Simulation summary

Formula; Space group; System; Theory; Remark; Result
α-alumina; -; Cr incorporated on the Al sublattice, charge +2, spin 1/2, about C1 symmetry, nucleus: Al with 6 O at 1.82 to 2.05 Å, 2.84 Å from the atom with the most spin; DD-PBE0 on HSE06 geometries; the isotropic part lacks core polarization; "isotropic ²⁷Al hyperfine coupling a 14.4 MHz; axial ²⁷Al hyperfine coupling b (A∥ = a + 2b) 1.63 MHz"
the reaction MoO2Cl* → MoOCl* + O* on Si-terminated Mo3Si(110) precovered with 8.9 O per nm²; -; 1.35 nm² cell; r2SCAN+rVV10//rev-vdW-DF2; "the same calculation in rev-vdW-DF2 missed its lab check on clean surfaces' barriers; the surface itself rearranges; the layer rearranges into a higher form than its reference, and a lower one may exist; the layer has a lower arrangement that the search missed; the barrier may be far too high, as the path may not begin at the reactant's lowest pose"; activation barrier from the adsorbed reactant 0.58 eV
the reaction CH3CH2I* → CH2CH2I* + H* on Mo(110) precovered with 2.3 (EtCp) per nm²; -; 1.75 nm² cell; r2SCAN+rVV10//rev-vdW-DF2; "the same calculation in rev-vdW-DF2 missed its lab check on clean surfaces' barriers; the path may rise further; any barrier to entering the layer is left out; only an estimate, as no saddle converged; a reactant or product has no intact minimum; further bonds break past the saddle"; energy of the transition state relative to the gas-phase reactant -0.57 eV
amorphous In-Ga-Zn oxide (In:Ga:Zn = 2:3:1); -; "O atom (bonded to 1 In, 1 Ga and 1 Zn; 1.63 Å from the defect) at interstitial H (charge +1; as a hydroxyl; nearest metals Ga at 2.6 Å, Zn at 2.6 Å, In at 2.7 Å, In at 2.7 Å and In at 2.7 Å)"; LAK on r2SCAN geometries; "such values missed their lab check; a learned potential made the glass; the structure isn't a minimum in HSE06; includes a lasting rearrangement of the glass"; quadrupole coupling C_Q of ¹⁷O -4.21 MHz
C; Fd-3m; Cd on C's site, charge +1, spin 3/2, about Td symmetry, nucleus: C with 4 C at 1.54 to 1.56 Å, 2.55 Å from the atom with the most spin, mean of 12 alike; r2SCAN on HSE06 geometries; -; net spin on the atom (in its Voronoi cell) 0.015 electrons
Si(100)-2×1 with the dangling bond of every dimer atom saturated by one H; -; etch step (*Si)2(*SiH)Si• + IF5(g) → (*Si)2(*SiH)SiF + IF4(g) (the dangling bond taking F from IF5), simulation box with 1.18 nm² in-plane area; r2SCAN+rVV10; -; "change in the cell's outward dipole (at the transition state, from the surface before the step) 0.07 e Å; Hirshfeld charge of the reacting Si atom (at the transition state) 0.06 e; Hirshfeld charge of the reacting I atom (at the transition state) 0.92 e; Hirshfeld charge of the reacting F atom (at the transition state) -0.16 e"
monoclinic HfO2; P21/c; Mg on Hf's site next to W on Hf's site, in its lowest form at each charge; HSE; "the supercell may bias an open shell's anisotropy; not checked against measurements"; "change in formation energy at a hydrostatic volume change of -1.5% (charge -1, Fermi level at the valence band top) -74 meV; change in formation energy at a hydrostatic volume change of +1.5% (charge -1, Fermi level at the valence band top) 90 meV; change in formation energy at -2% biaxial strain in the (001) plane (charge -1, Fermi level at the valence band top) -166 meV; change in formation energy at +2% biaxial strain in the (001) plane (charge -1, Fermi level at the valence band top) 126 meV; change in formation energy at -1% strain under uniaxial stress along [100] (charge -1, Fermi level at the valence band top) 9 meV; change in formation energy at +1% strain under uniaxial stress along [100] (charge -1, Fermi level at the valence band top) -6 meV"
iron adatom on a free-standing trigonal-prismatic (2H) MoTe₂ monolayer; -; -; HSE; "the same atoms are lower as another defect; such values missed their lab check"; "transition level above valence band (+1/0) 0.91 eV; transition level below conduction band (+1/0) 0.66 eV; transition level relative to the vacuum level (+1/0) -4.31 eV"